First-principles data

transition state of the gas-phase ligand exchange Ru(MeCp)2 + AlH3 → RuH(MeCp) + AlH2(MeCp), singlet path, step 1 of 2; ωB97X-D3(BJ); interatomic distance R(Ru-C) for the bond cleaved during the reaction 2.16 Å; Mayer bond order of the reaction's scissile Ru–C bond 1.59; interatomic distance R(Al-H) for the bond cleaved during the reaction 1.61 Å; Mayer bond order of the reaction's scissile Al–H bond 0.75; ruthenium–hydrogen distance for the bond that the reaction forms 2.20 Å; MBO of the Ru–H bond that forms in the reaction 0.19
transition state of the gas-phase reaction Ru(C2H5)Cp(CO)2 + Si(NH2)4 → Ru(NHSi(NH2)3)(C2H5)(CO)2 + CpH, singlet path; second reactant: a molecular model of an amino group; surface modeled: silicon nitride; ωB97X-D3(BJ) (remark: another of the model's groups binds in the highest saddle, which may lie too low); breaking ruthenium–carbon bond distance 2.65 Å; Mayer bond order for the Ru-C bond being cleaved 0.50; breaking hydrogen–nitrogen bond distance 1.44 Å; Mayer bond order for the H-N bond being cleaved 0.28; length of the forming Ru–N bond 2.12 Å; Mayer bond order of the forming Ru-N bond 0.48
intermediate of the gas-phase silylation Ru(MeCp)2 + SiH4 → Ru(MeCp)(SiH3) + MeCpH, singlet, whose only reacting bonds are the old Ru-C and the new Ru-Si; MeCpH: 1-methylcyclopentadiene; ωB97X-D3(BJ); interatomic distance R(Ru-C) for the bond cleaved during the reaction 2.16 Å; Mayer bond order of the reaction's scissile Ru–C bond 2.06; interatomic distance R(H-Si) for the bond cleaved during the reaction 2.17 Å; Mayer bond order of the reaction's scissile H–Si bond 0.16; ruthenium–silicon distance for the bond that the reaction forms 2.33 Å; MBO of the Ru–Si bond that forms in the reaction 0.89
the reactant complex of the gas-phase ligand exchange Ru(C2H5)Cp(CO)2 + Al(CH3)3 → Ru(CH3)Cp(CO)2 + Al(C2H5)(CH3)2, singlet; ωB97X-D3(BJ); interatomic distance R(Ru-C) for the bond cleaved during the reaction 2.14 Å; Mayer bond order of the reaction's scissile Ru–C bond 0.91; interatomic distance R(Al-C) for the bond cleaved during the reaction 1.97 Å; Mayer bond order of the reaction's scissile Al–C bond 1.07; ruthenium–carbon distance for the bond that the reaction forms 4.22 Å; MBO of the Ru–C bond that forms in the reaction 0.00
transition state of the gas-phase reaction Ru(EtCp)2 + Si(NH2)4 → Ru(NHSi(NH2)3)(EtCp) + EtCpH, singlet path; second reactant: a molecular model of an amino group; surface modeled: silicon nitride; EtCpH: 1-ethylcyclopentadiene; ωB97X-D3(BJ) (remark: another of the model's groups binds in the highest saddle, which may lie too low); breaking ruthenium–carbon bond distance 2.38 Å; Mayer bond order for the Ru-C bond being cleaved 0.91; breaking hydrogen–nitrogen bond distance 1.39 Å; Mayer bond order for the H-N bond being cleaved 0.30; length of the forming Ru–N bond 2.15 Å; Mayer bond order of the forming Ru-N bond 0.47
gaseous Ru(CO)4⁺, doublet, cation of: tetracarbonylruthenium; ωB97X-D3(BJ); Ru–C interatomic distance (central atom to ligand) 2.000 Å; narrowest C–Ru–C angle 90 °; largest C–Ru–C bond angle 180 °
the transition state of the gas-phase silylation RuCp2 + SiH4 → Ru(SiH3)Cp + CpH, singlet path, step 1 of 2; ωB97X-D3(BJ); interatomic distance R(Ru-C) for the bond cleaved during the reaction 2.15 Å; Mayer bond order of the reaction's scissile Ru–C bond 1.67; interatomic distance R(H-Si) for the bond cleaved during the reaction 1.52 Å; Mayer bond order of the reaction's scissile H–Si bond 0.75; ruthenium–silicon distance for the bond that the reaction forms 2.90 Å; MBO of the Ru–Si bond that forms in the reaction 0.25
gaseous Ru(CO)4; PBE0-D3(BJ); distance from the central Ru to the ligand C atom 1.933 Å; IAO atomic charge at the Ru centre 0.17 e; net atomic charge of the central ruthenium atom by Bader partitioning 0.60 e
product complex of the gas-phase protolysis Ru(EtCp)2 + HI → Ru(EtCp)I + EtCpH, singlet; EtCpH: 1-ethylcyclopentadiene; ωB97X-D3(BJ); interatomic distance R(Ru-C) for the bond cleaved during the reaction 2.12 Å; Mayer bond order of the reaction's scissile Ru–C bond 2.30; interatomic distance R(H-I) for the bond cleaved during the reaction 2.70 Å; Mayer bond order of the reaction's scissile H–I bond 0.00; ruthenium–iodine distance for the bond that the reaction forms 2.69 Å; MBO of the Ru–I bond that forms in the reaction 0.80
transition state of the gas-phase protolysis Ru(C2H5)Cp(CO)2 + CH3OH → Ru(C2H5)(CH3O)(CO)2 + CpH, singlet path; ωB97X-D3(BJ); breaking ruthenium–carbon bond distance 2.55 Å; Mayer bond order for the Ru-C bond being cleaved 0.67; breaking hydrogen–oxygen bond distance 1.29 Å; Mayer bond order for the H-O bond being cleaved 0.33; length of the forming Ru–O bond 2.07 Å; Mayer bond order of the forming Ru-O bond 0.50
gaseous Ru(chd)⁻, doublet, anion of: (1,3-cyclohexadiene)ruthenium; ωB97X-D3(BJ); Ru–C interatomic distance (central atom to ligand) 2.060 Å
reactant complex of the gas-phase ligand exchange Ru(C2H5)Cp(CO)2 + AlH(CH3)2 → RuHCp(CO)2 + Al(C2H5)(CH3)2, singlet; ωB97X-D3(BJ); interatomic distance R(Ru-C) for the bond cleaved during the reaction 2.15 Å; Mayer bond order of the reaction's scissile Ru–C bond 0.89; interatomic distance R(Al-H) for the bond cleaved during the reaction 1.60 Å; Mayer bond order of the reaction's scissile Al–H bond 0.93; ruthenium–hydrogen distance for the bond that the reaction forms 3.57 Å; MBO of the Ru–H bond that forms in the reaction 0.00